Task: estimate the ωB97M-V//r²SCAN+rVV10 result for the reaction Ru(tmm)(CO)3 → Ru(tmm)(CO)2* + CO (Ru(tmm)(CO)3 = tricarbonyl(trimethylenemethane)ruthenium) at a full inhibitor layer of trimethoxy(propyl)silane (bound by Si(nPr)(OMe)3 + H* → SiC5H13O2* + CH4O; 2.8 per nm²), less one molecule per cell, on amorphous SiO2 with 4.1 OH per nm² (1.45 nm² cell) (remark: not checked against measurements; one patch of a glass that a learned potential made; the slab has a lower form).
Answer: reaction energy (from the separated reactants to the adsorbed products) 0.38 eV

Task: estimate the optB88-vdW//rev-vdW-DF2 result for the reaction cymene* + O* → cyclo[C(C(CH3)2)CHCHC(CH3)CHCH]* + OH* on Ru(0001) (cymene: p-cymene) (remark: not checked against measurements).
Answer: reaction energy (each species adsorbed separately) 0.12 eV

Q: What does RPBE//rev-vdW-DF2 give for the reaction SiH4* → SiH3* + H* on Mo(110) precovered with 2.9 (CH3)3CN per nm² (1.75 nm² cell) (remark: not checked against measurements; it may split as it lands; an adsorbed state may be short-lived)?
A: The reaction energy (each species adsorbed separately) is -0.50 eV.

Q: What does HSE06-D3(BJ)//r²SCAN+rVV10 give for the etch step (*Si)2SiBr2 + HBr(g) → (*Si)SiBr3 + *SiH (HBr breaking the Si-Si back bond; once the site has reacted with 1 Br2) on Si(100)-(2×1), with one Br on each dimer atom (1.18 nm² cell) (remark: not checked against measurements; includes the strain of a crowded layer; one ligand starts as a bridge to another atom; other bonds change too)?
A: The reaction energy (from the separated reactants to the product) is -1.41 eV.

Task: estimate the r²SCAN+rVV10//rev-vdW-DF2 result for the reaction SiI* + H* → HI* + Si* on Ni/Si-terminated NiSi(010) (axes b < a < c) (remark: not checked against measurements).
Answer: reaction energy (each species adsorbed separately) 1.61 eV

Task: estimate the rev-vdW-DF2//r²SCAN+rVV10 result for the reaction EtSH → SEt* + H* (by S-H scission; EtSH = ethanethiol) on bare tungsten(110) (lateral cell area: 1.13 nm²) (remark: not checked against measurements).
Answer: reaction energy (from the separated reactants to the adsorbed products) -3.29 eV

Q: What does RPBE//rev-vdW-DF2 give for the reaction CHCHCHCHCHO* → CCHCHCHCHO* + H* on Ni(111) (remark: not checked against measurements)?
A: The reaction energy (each species adsorbed separately) is 0.02 eV.

Q: What does RPBE//rev-vdW-DF2 give for CHC* dissociation into CH* and C* on the Al/Co-terminated CoAl(110) surface (remark: not checked against measurements)?
A: The reaction energy (each species adsorbed separately) is 0.10 eV.

Q: What does rev-vdW-DF2 give for the reaction O3* → O2* + O* on Rh(111) precovered with 6.0 O per nm² (1.01 nm² cell) (remark: not checked against measurements; an adsorbed state may be short-lived; it may split as it lands)?
A: The reaction energy (each species adsorbed separately) is -2.07 eV.

Q: What does optB88-vdW//rev-vdW-DF2 give for Mo(N(CH3)2)* → Mo* + N(CH3)2* on the Si-terminated Mo3Si(110) surface (remark: this method puts whole depositions too far uphill)?
A: The reaction energy (each species adsorbed separately) is 0.47 eV.

Q: What does r²SCAN+rVV10//rev-vdW-DF2 give for H loss from CHNH* to give HCN* and H* on Si-terminated C49-TiSi2(021) (a axis shortest, b axis longest) (remark: not checked against measurements)?
A: The reaction energy (each species adsorbed separately) is -0.15 eV.

Task: estimate the rev-vdW-DF2 on r²SCAN+rVV10 geometries result for the reaction Si-C + H2O → Si-OH + H-C of one molecule with one Si-C bond in hybrid organosilica glass (SiCOH) with CH2 substituted for one in four bridging oxygens (simulation cell Si32C16O48H32) (at a typical Si–C linkage of 1.86 Å, target Si bonded to 3 O and 1 C, leaving C to 2 H and 2 Si, with Si–C–X angles of 106°, 109° and 117°) (remark: the same calculation in r2SCAN+rVV10 missed its lab check on reaction energies; the glass is a bond-switching model).
Answer: reaction energy (from the free gas and the empty glass, negative if favourable) -0.20 eV